MoN (#194), point defect Va_N^{0}, 32-atom cell by LDA -> mean radial shift ⟨Δr⟩ of the defect's first neighbours (negative if inward) -0.002 Å, largest displacement of a host atom 0.055 Å
Ti2InC MAX phase, point defect Va_C^{0}, 32-atom cell by PBEsol -> mean radial shift ⟨Δr⟩ of the defect's first neighbours (negative if inward) 0.075 Å, largest displacement of a host atom 0.076 Å
InAlO3 (P63/mmc), neutral O vacancy (4-fold site), 40-atom cell by PBEsol (remark: doubtful: the result may have an error that comes from the set-up or the analysis) -> mean radial shift ⟨Δr⟩ of the defect's first neighbours (negative if inward) 0.175 Å
Ga3As2Sb (P3m1), neutral As-on-Sb antisite (site 2 of 2), 36-atom cell by PBE -> mean radial shift ⟨Δr⟩ of the defect's first neighbours (negative if inward) -0.130 Å, largest displacement of a host atom 0.133 Å
K4ZnAs2 (#166), point defect Va_K^{0} (10-fold site), 28-atom cell by PBEsol -> mean radial shift ⟨Δr⟩ of the defect's first neighbours (negative if inward) -0.112 Å, largest displacement of a host atom 0.372 Å
Nb6BC3 (#5), point defect Va_Nb^{0} (site 4 of 4), 30-atom cell by r2SCAN -> mean radial shift ⟨Δr⟩ of the defect's first neighbours (negative if inward) 0.102 Å, largest displacement of a host atom 0.602 Å
ordered W0.5Mo0.5S0.5Se1.5 (#156), point defect Va_Mo^{0}, 24-atom cell by PBE+D3(BJ) -> mean radial shift ⟨Δr⟩ of the defect's first neighbours (negative if inward) -0.030 Å, largest displacement of a host atom 0.114 Å
ordered Mg0.5Zn0.5O (#160), point defect Va_O^{0} (next to 3 Mg and 1 Zn), 28-atom cell by r2SCAN -> mean radial shift ⟨Δr⟩ of the defect's first neighbours (negative if inward) -0.059 Å, largest displacement of a host atom 0.296 Å
Na2Zn2O3 (#14), point defect Va_O^{0} (3-fold site), 28-atom cell by r2SCAN -> mean radial shift ⟨Δr⟩ of the defect's first neighbours (negative if inward) -0.289 Å, largest displacement of a host atom 0.376 Å
Mg3FeF8 (#65), point defect Va_F^{0} (site 2 of 3), 24-atom cell by PBEsol -> mean radial shift ⟨Δr⟩ of the defect's first neighbours (negative if inward) 0.243 Å, largest displacement of a host atom 0.282 Å
Ag3Zn (Pm-3m), neutral Zn vacancy, 32-atom cell by PBEsol -> mean radial shift ⟨Δr⟩ of the defect's first neighbours (negative if inward) -0.019 Å, largest displacement of a host atom 0.019 Å
NbTi3O8 (#10), point defect Va_O^{0} (site 3 of 4), 24-atom cell by PBEsol -> mean radial shift ⟨Δr⟩ of the defect's first neighbours (negative if inward) 0.267 Å, largest displacement of a host atom 0.440 Å
Ag3In (#164), point defect In_Ag^{0} (next to 12 Ag), 36-atom cell by r2SCAN -> mean radial shift ⟨Δr⟩ of the defect's first neighbours (negative if inward) 0.028 Å, largest displacement of a host atom 0.036 Å
LiPt6Zn (#123), point defect Va_Pt^{0} (next to 2 Li, 8 Pt and 2 Zn), 32-atom cell by PBEsol -> mean radial shift ⟨Δr⟩ of the defect's first neighbours (negative if inward) -0.041 Å, largest displacement of a host atom 0.090 Å
alpha-LiAlO2 (#166), point defect Va_Li^{0}, 52-atom cell by PBEsol -> mean radial shift ⟨Δr⟩ of the defect's first neighbours (negative if inward) 0.055 Å, largest displacement of a host atom 0.094 Å
LiGa (#227), point defect Va_Li^{0}, 32-atom cell by r2SCAN -> mean radial shift ⟨Δr⟩ of the defect's first neighbours (negative if inward) -0.183 Å
GaAlO3 (#155), point defect Va_O^{0} (site 1 of 2), 40-atom cell by PBE -> mean radial shift ⟨Δr⟩ of the defect's first neighbours (negative if inward) -0.014 Å, largest displacement of a host atom 0.143 Å
PtNiSi2 (#26), point defect Pt_Ni^{0}, 32-atom cell by PBEsol -> mean radial shift ⟨Δr⟩ of the defect's first neighbours (negative if inward) 0.069 Å, largest displacement of a host atom 0.123 Å
In3AlP4 (Pmm2), neutral Al-on-In antisite (site 1 of 2), 32-atom cell by PBE -> mean radial shift ⟨Δr⟩ of the defect's first neighbours (negative if inward) -0.152 Å, largest displacement of a host atom 0.154 Å
Ge3C (#115), point defect Va_Ge^{0} (next to 4 Ge), 32-atom cell by PBE -> mean radial shift ⟨Δr⟩ of the defect's first neighbours (negative if inward) -0.251 Å, largest displacement of a host atom 0.441 Å
W2Mo (P-3m1), neutral Mo-on-W antisite, 27-atom cell by PBEsol -> mean radial shift ⟨Δr⟩ of the defect's first neighbours (negative if inward) -0.002 Å, largest displacement of a host atom 0.003 Å
Sc2Y2AlN5 (R3m), neutral Y vacancy (site 1 of 2), 30-atom cell by PBEsol -> mean radial shift ⟨Δr⟩ of the defect's first neighbours (negative if inward) 0.163 Å, largest displacement of a host atom 0.171 Å
Ti2HfCN2 (#139), point defect Ti_Hf^{0}, 30-atom cell by PBEsol -> mean radial shift ⟨Δr⟩ of the defect's first neighbours (negative if inward) -0.043 Å, largest displacement of a host atom 0.078 Å
AlP (#44), point defect P_Al^{0}, under -1% of biaxial strain in the (110) plane, 32-atom cell by PBEsol -> mean radial shift ⟨Δr⟩ of the defect's first neighbours (negative if inward) 0.003 Å, largest displacement of a host atom 0.062 Å
HfVS4 (#12), point defect Va_S^{0} (next to 2 Hf and 1 V), 36-atom cell by PBE+D3(BJ) -> mean radial shift ⟨Δr⟩ of the defect's first neighbours (negative if inward) 0.324 Å, largest displacement of a host atom 0.392 Å
CuPt-ordered In0.5Ga0.5P (#160), point defect Va_In^{0}, 28-atom cell by PBEsol -> mean radial shift ⟨Δr⟩ of the defect's first neighbours (negative if inward) -0.376 Å, largest displacement of a host atom 0.480 Å
inverse Heusler Mn2RuSi, point defect Va_Mn^{0} (next to 4 Mn and 4 Ru), 32-atom cell by PBE (remark: doubtful: the cells may be in different spin or electronic states, so their differences needn't come from the stated change) -> mean radial shift ⟨Δr⟩ of the defect's first neighbours (negative if inward) -0.027 Å, largest displacement of a host atom 0.091 Å
Ni3InBi (P-6m2), neutral Ni-on-In antisite, 30-atom cell by PBE -> mean radial shift ⟨Δr⟩ of the defect's first neighbours (negative if inward) -0.102 Å, largest displacement of a host atom 0.110 Å
AgCu7O4 (C2/m), neutral Ag-on-Cu antisite (site 4 of 4), 36-atom cell by PBEsol -> mean radial shift ⟨Δr⟩ of the defect's first neighbours (negative if inward) 0.232 Å, largest displacement of a host atom 0.233 Å
ordered Cd0.5Zn0.5O (#156), point defect Cd_Zn^{0} (site 3 of 3), 36-atom cell by PBEsol -> mean radial shift ⟨Δr⟩ of the defect's first neighbours (negative if inward) 0.178 Å, largest displacement of a host atom 0.188 Å
ordered SnS1.25Se0.5Te0.25 (#8), point defect Va_S^{0} (site 4 of 4), 24-atom cell by PBE -> mean radial shift ⟨Δr⟩ of the defect's first neighbours (negative if inward) 0.106 Å, largest displacement of a host atom 0.562 Å
ordered Mg0.25Cd0.5Zn0.25O (#156), point defect Cd_Mg^{0}, 32-atom cell by PBEsol -> mean radial shift ⟨Δr⟩ of the defect's first neighbours (negative if inward) 0.158 Å, largest displacement of a host atom 0.175 Å